Computed values

2H-LiTaS2 (space group P63/mmc); BEEF-vdW; volume 15.8 Å³/atom
Na2Cu2PH (space group Pmmn); HSE06; volume 19.8 Å³/atom
Mg$_3$FeO$_4$ (space group P$\bar{1}$, No. 2); r2SCAN+U; volume 9.6 Å³/atom
UNiAs (space group P6$_3$/mmc, No. 194); r²SCAN; volume 18.7 Å³/atom